Crystal	Space group	System	Functional	Remark	E_strained − E_unstrained [meV per atom]	⟨σ_∥⟩ (tension positive) [GPa]
HfN	P63/mmc	+1% biaxial strain in the (0001) plane	PET-OMat-S (machine-learned potential)	-	3.929	5.322
Zn5HgTe6	Cm, no. 8	-3% biaxial strain in the (100) plane, other dimensions held	PET-MAD-S 1.6+D3(BJ) (machine-learned potential)	-	20.09	-3.921
TiZrLi4Si2O10	P4mm, no. 99	-1.2% biaxial strain in the (001) plane	rigid-ion Morse (force field)	doubtful: it relaxed to a cell whose proportions differ from the given one's by over 8%	3.250	-4.244
Mo3WS8	Pmm2, no. 25	+2% biaxial strain in the (010) plane, other dimensions held	rev-vdW-DF2	-	12.04	5.195